{"formula": "lithium bismuthate (11-20)", "sg": "No. 167", "case": "5.4 Å film", "xc": "SevenNet-0+D3(BJ) (machine-learned potential)", "γ_surf [J m⁻²]": 1.2}
{"formula": "ordered Hf0.5Ti0.5Si (010)", "sg": "No. 26", "case": "15.4 Å film", "xc": "DFT-r2SCAN", "remark": "doubtful: it includes the strain energy of another functional's geometry", "γ_surf [J m⁻²]": 2.5}
{"formula": "LaIn3 (111)", "sg": "No. 221", "case": "8.2 Å film", "xc": "DFT (LDA)", "average DOS within approximately ±0.2 eV of the Fermi level [states/eV per atom]": 0.865}
{"formula": "Rb2CaH4 (001)", "sg": "No. 139", "case": "7.3 Å film", "xc": "HSE06@PBE", "ionization potential (IP) [eV]": 4.7}
{"formula": "Sc4MgZnO8", "sg": "No. 216", "xc": "DFT (LDA)", "E_form [eV/atom]": -3.5}
{"formula": "Zn2SnSiN4", "sg": "Pc", "xc": "DFT-PBE", "conduction-band effective mass [m_0]": 0.19}
{"formula": "B-Ta2O5", "sg": "C2/c", "case": "(001) surface, 13.4 Å film", "observed": "Ta2O5 (phase not stated): electron affinity 3.3 eV", "xc": "DFT-r2SCAN", "EA [eV]": 5.5}
{"formula": "zirconium mononitride (10-10)", "sg": "No. 194", "case": "11.0 Å film", "observed": "ZrN (Fm-3m): work function 3.9 eV", "xc": "DFT-r2SCAN", "E_vac − EF [eV]": 3.6}